1. YScN₂(010) surface (C2/m), 14.9-Å-thick slab: r²SCAN surface energy 2.45 J/m²
2. NbCuTe₂(001) surface (P2₁/m), 20.6-Å-thick slab: HSE (remark: doubtful: it includes the strain energy of another functional's geometry) surface energy 0.44 J/m²
3. SnGe3 (R-3), (11-20) surface, 10.3 Å film: r2SCAN+rVV10 (remark: doubtful: it includes the strain energy of another functional's geometry) surface energy 0.84 J/m²
4. Sc₂Rh₄ZnSn(10-10) surface (R-3m), 5.1-Å-thick slab: GGA-PBEsol surface energy 1.99 J/m²
5. SrInP(100) surface (Pnma), 14.8-Å-thick slab: LDA surface energy 0.94 J/m²
6. MnP-type palladium monogermanide(110) surface (Pnma), 4.5-Å-thick slab: PET-OMAD-S (machine-learned potential) surface energy 1.30 J/m²
7. V8Au (I4/mmm), (110) surface, 12.5 Å film: rev-vdW-DF2 (remark: doubtful: it includes the strain energy of another functional's geometry) surface energy 3.23 J/m²
8. BaAg(010) surface (Pnma), 7.3-Å-thick slab: PET-OMAD-S (machine-learned potential) surface energy 0.42 J/m²
9. IrSbS(100) surface (Pca2₁), 9.0-Å-thick slab: r²SCAN surface energy 1.26 J/m²
10. CaAuZn₃(110) surface (Cmcm), 20.5-Å-thick slab: SevenNet-0 (machine-learned potential) surface energy 0.61 J/m²
11. zinc-blende cadmium selenide(110) surface (F-43m), 4.3-Å-thick slab: r2SCAN+rVV10 (remark: doubtful: it includes the strain energy of another functional's geometry) surface energy 0.40 J/m²
12. potassium nitrite (KNO₂) (P2₁/c), (001) facet, 13.4-Å-thick slab: HSE surface energy 0.10 J/m²
13. Ba₂Ag₃In₆(10-10) surface (P-62m), 22.3-Å-thick slab: WC (remark: doubtful: it includes the strain energy of another functional's geometry) surface energy 0.72 J/m²
14. TaMo₂(110) surface (P4/mmm), 6.7-Å-thick slab: EAM (force field) surface energy 2.15 J/m²
15. CaMg3Zn (P21/m), (010) surface, 4.3 Å film: r2SCAN+D3(BJ) (remark: doubtful: it includes the strain energy of another functional's geometry) surface energy 0.88 J/m²
16. Co₂Pd(10-10) surface (P-62m), 7.8-Å-thick slab: r²SCAN surface energy 1.91 J/m²
17. RuIrO₄(110) surface (I4₁md), 6.7-Å-thick slab: optB86b-vdW (remark: doubtful: it includes the strain energy of another functional's geometry) surface energy 2.18 J/m²
18. ZrRhAs(110) surface (F-43m), 8.5-Å-thick slab: r²SCAN surface energy 1.80 J/m²
19. Pt₂AuGa₂(100) surface (P4/mbm), 11.1-Å-thick slab: MS-B86bl (remark: doubtful: it includes the strain energy of another functional's geometry) surface energy 1.33 J/m²
20. TiV₂WN₂(010) surface (Imm2), 4.2-Å-thick slab: HSE (remark: doubtful: it includes the strain energy of another functional's geometry) surface energy 1.93 J/m²
21. BaAg₂VS₄(010) surface (I222), 7.0-Å-thick slab: HSE (remark: doubtful: it includes the strain energy of another functional's geometry) surface energy 0.13 J/m²
22. Mg4Au3As (R-3m), (10-10) surface, 5.3 Å film: r²SCAN (remark: doubtful: it includes the strain energy of another functional's geometry) surface energy 0.72 J/m²
23. Sc₃IrGa₅(10-10) surface (P-62m), 17.1-Å-thick slab: GGA-PBEsol surface energy 1.67 J/m²
24. BaCoF₆(11-20) surface (R-3m), 7.3-Å-thick slab: GGA-PBEsol (remark: doubtful) surface energy 0.22 J/m²